ordered Ga$_{0.2}$Al$_{0.8}$As$_{0.2}$Sb$_{0.8}$ [Imm2, no. 44] was studied in PET-OMAD-S+D3(BJ) (machine-learned potential), where its formation energy equals -0.08 eV/atom.
Co$_2$Ge (dicobalt germanide) [P$\bar{6}$2m, no. 189] was studied in MACE-MPA-0 (machine-learned potential), where its formation energy equals -0.08 eV/atom.
Within r²SCAN, KRhBr$_6$ [R$\bar{3}$, no. 148] is found to have a formation energy of -0.80 eV/atom.
Within rVV10, C24H16N2 [P21/c] (remark: doubtful: the cell isn't fully relaxed) is found to have a formation energy of -0.07 eV/atom.
MnCd$_7$SeTe$_7$ [Pmm2, no. 25] was studied in HSE06, where its formation energy equals -0.63 eV/atom.
Rb$_2$MgPo$_2$ [Ibam, no. 72] was studied in PBEsol, where its formation energy equals -0.85 eV/atom.
MgYAg$_2$ [P4/mmm, no. 123] was studied in r²SCAN, where its formation energy equals -0.25 eV/atom.
Sc$_5$PtAu$_4$ [P4/mmm, no. 123] was studied in LDA (remark: doubtful: it includes the strain energy of another functional's geometry), where its formation energy equals -0.93 eV/atom.
half-Heusler TiNiPb was studied in PET-OMat-S+D3(BJ) (machine-learned potential), where its formation energy equals -0.22 eV/atom.
YGaCO [R-3m] was studied in SevenNet-0 (machine-learned potential), where its formation energy equals -1.34 eV/atom.
Within SevenNet-l3i5 (machine-learned potential), SrHOCl [P6$_3$mc, no. 186] is found to have a formation energy of -2.15 eV/atom.
Y3Ir [Cmcm] was studied in MACE-MPA-0 (machine-learned potential), where its formation energy equals -0.53 eV/atom.